1. MgZn3S3Te (R3m): PET-OMat-S (machine-learned potential) (remark: without LO-TO splitting) highest optical phonon frequency at Γ 373 cm⁻¹
2. BiAlCl₆ (R3̄): r²SCAN Hill shear modulus 20.47 GPa, Hill-averaged Young's modulus 50.30 GPa, C11 53.93 GPa, C12 9.51 GPa, C13 23.06 GPa
3. Ba3Zn2Sn2Pb2 (Cm): BEEF-vdW electronic DOS in a window of about ±0.2 eV centered on the Fermi energy 0.282 states/eV per atom
4. BaRhO₆I (P312), pressure: 5 GPa: HSE unit-cell edge length c 5.630 Å, ρ 5.926 g/cm³, shortest Ba–neighbor distance in the first coordination shell 2.605 Å, longest Ba–neighbour distance in the first coordination sphere 2.605 Å, volume change -4.497 %
5. ordered MgCu₂Si₀.₅Ge₀.₅S₃Se (Cm), pressure: 10 GPa: GGA-PBEsol computed lowest direct bandgap 1.273 eV
6. Na2YAsO4 (P2/m): r²SCAN formation energy from the elements -2.2 eV/atom
7. RbMgCuTe₂ (I4̄m2): AM05 volume 30 Å³ per atom
8. MnGeI₄ (C2/m): rVV10 (remark: without LO-TO splitting) highest optical phonon frequency at Γ 166 cm⁻¹
9. BaCa₅O₆ (C2/m), (001) in-plane biaxial strain of -1.5%: rigid-ion Morse (force field) strain energy Es 3.283 meV/atom, ⟨σ∥⟩ (tension positive) -2.421 GPa
10. NbW₃Mo (Fmm2), +1% uniaxial strain parallel to [010]: MACE-MPA-0 (machine-learned potential) volume 16 Å³ per atom
11. Fe₅Si (P6̄2m), (0001) in-plane biaxial strain of +0.5%: GGA-PBEsol strain energy Es 0.856 meV/atom, ⟨σ∥⟩ (tension positive) 2.853 GPa
12. Zn₂HgSe₂Te (Cm): HSE volume 27 Å³ per atom
13. CrPt₆In (P4/mmm): GGA-PBEsol a 3.922 Å, unit-cell edge length c 7.877 Å, ρ 18.33 g/cm³, average distance from each atom to its closest neighbor 2.724 Å
14. HgPbZnCdS₄ (Cm): BEEF-vdW formation energy from the elements -0.5 eV/atom
15. TaNiSi₂ (Cmcm), cell parameters taken from ZrNiSi₂: GGA-PBEsol computed band gap 0.0 eV
16. Mn₂GeSe₄ (I4̄2m), -2.4% uniaxial strain parallel to [001]: GGA-PBEsol total magnetic moment per atom 0.0 Bohr magnetons per atom